Simulation summary

| compound | symmetry | case | method | remark | result |
|---|---|---|---|---|---|
| reaction AlCl(NH<sub>3</sub>)(g) + e⁻ → AlCl⁻(g) + NH<sub>3</sub>⁺(g) + e⁻ | - | - | ωB97M-V//ωB97X-D3(BJ) | not checked against measurements | thermochemical threshold E<sub>th</sub>(0 K) 10.53 eV |
| boron nitride | F-43m | arsenic on a boron site at a coherent twin boundary (CTB) on (111), a rotation twin, charge 0 | HSE06 on r²SCAN geometries | not checked against measurements | segregation energy at the site closest to the fault plane (negative = bound) -0.016 eV; minimum segregation energy among sites near the fault, negative if attractive -0.080 eV |
| the gas-phase reaction SePhCl → SeCl + Ph | - | - | a collision-limit estimate on ωB97M-V//PBE0-D3(BJ) | not checked against measurements | maximum possible log10 k∞ at 200 °C, k∞ in s⁻¹ -15.2; maximum possible log10 k∞ at 300 °C, k∞ in s⁻¹ -9.4; maximum possible log10 k∞ at 400 °C, k∞ in s⁻¹ -5.3 |
| regular Si-N bond near the interface of Si2N2O on Si(001) | - | 2.2 Å into the amorphous Si2N2O from interface 1, total charge 0, reaction: Si-N + HF → Si-F + H-N | r²SCAN + harmonic transition-state theory | one path at one site in one model; the bonds that change differ from those named; may include a change elsewhere in the stack; more than one step, with one saddle converged; only H's modes are counted, with one too many at the saddle; no tunnelling; not checked against measurements | deuterium kinetic isotope effect (k<sub>H</sub>/k<sub>D</sub>) on the forward rate constant at 125 °C 1.1; deuterium kinetic isotope effect (k<sub>H</sub>/k<sub>D</sub>) on the forward rate constant at 400 °C 1.1; kinetic isotope effect on the reverse rate constant, k<sub>H</sub>/k<sub>D</sub>, at 125 °C 1.1; kinetic isotope effect on the reverse rate constant, k<sub>H</sub>/k<sub>D</sub>, at 400 °C 1.1 |
| SiC | F-43m | recoiling C atom, bonded to 4 Si, 184-atom cell at 0 K, kicked along [-0.08 -1 -0.75], 33° from pointing at a bonded neighbour, on a line that passes 0.5 Å from the C atom 3.0 Å ahead, one trajectory after a recoil of 29.7 eV | r²SCAN molecular dynamics | - | PKA kinetic energy at t = 2.58 fs 25.08 eV; PKA kinetic energy at t = 3.63 fs 20.66 eV; PKA kinetic energy at t = 4.73 fs 16.51 eV; PKA kinetic energy at t = 7.28 fs 15.45 eV; PKA kinetic energy at t = 10.84 fs 13.24 eV; PKA kinetic energy at t = 16.28 fs 6.39 eV |
| gaseous TaCl4(NH2) | - | name: amidotetrachlorotantalum | ωB97X-D3(BJ) | - | zero-point vibrational energy 0.862 eV; lowest normal-mode frequency (harmonic) 75 cm^-1; max. harmonic vib. freq. 3705 cm^-1 |
| aqueous conversion of [MoO3F(H2O)]⁻ (distorted trigonal bipyramidal, singlet) to [MoO3F]⁻ (tetrahedral, singlet) | - | balanced by liquid water | PBE0-D3(BJ)/SMD//B3LYP-D4 with no outer waters | not checked against measurements | standard free energy change ΔG° at 25 °C -19.4 kJ mol⁻¹ |
| gaseous TiCl3Br⁺ | - | doublet, cation of: bromotrichlorotitanium | ωB97X-D3(BJ) | - | Hirshfeld charge on Ti 0.53 e; algebraically smallest Hirshfeld charge of an individual chlorine atom 0.04 e; maximum Hirshfeld atomic charge q<sub>max</sub>(Cl) 0.09 e; Hirshfeld charge on Br 0.32 e; spin population (Hirshfeld) of the titanium atom -0.02; lowest integrated spin density on a single Cl atom (Hirshfeld partitioning) 0.01 |
| the gas-phase dissociative electron attachment e⁻ + HfCl2(NMe2) → HfCl2⁻ + NMe2 | - | - | PBE0-D3(BJ)//ωB97X-D3(BJ) | not checked against measurements | thermochemical threshold E<sub>th</sub>(0 K) 2.82 eV |
| isolated neutral N–Cs atom pair | - | lowest electronic state found, relative to the separate atoms | scalar-relativistic MP2 | not checked against measurements | interaction potential at an internuclear distance of 1.1 Å 42.46 eV; interaction potential at an internuclear distance of 1.2 Å 25.45 eV; interaction potential at an internuclear distance of 1.3 Å 15.04 eV; interaction potential at an internuclear distance of 1.4 Å 8.736 eV; interaction potential at an internuclear distance of 1.5 Å 4.963 eV; interaction potential at an internuclear distance of 1.6 Å 2.754 eV |
| elementary step cyclo[CH(SiCl<sub>3</sub>)CHCHCHCH]_ads → Cp_ads + SiCl<sub>3</sub>_ads at the silicon-terminated NiSi<sub>2</sub>(111) surface | - | - | rev-vdW-DF2 | - | TS Si···C distance (bond cleavage) 2.10 angstrom; absolute value of the transition-state imaginary frequency, frozen slab 43 cm^-1; Bader charge on the adsorbate in the transition state (net) -0.58 e; ZPE difference between transition state and initial state -0.05 eV |
| a-TiO<sub>2</sub> (4.1 OH/nm²) | - | reaction [C5H5N]H* + Ru(EtCp)2 → [C5H5N]Ru(EtCp)* + EtCpH (Ru(EtCp)2 = bis(ethylcyclopentadienyl)ruthenium) at a full inhibitor layer of pyridine (bound by pyridine + H* → C5H6N*; 1.4 per nm²), 1.46 nm² cell | HSE06-D3(BJ)//r²SCAN+rVV10 | not checked against measurements; one patch of a glass that a learned potential made; the reference layer relaxed to a lower form | transition-state energy relative to the separated reactants 1.83 eV; barrier height measured from the adsorbed state 2.96 eV; reaction energy from the separated reactants to the adsorbed products 0.03 eV; ΔE<sub>rxn</sub> (separated reactants → separated products) 0.71 eV |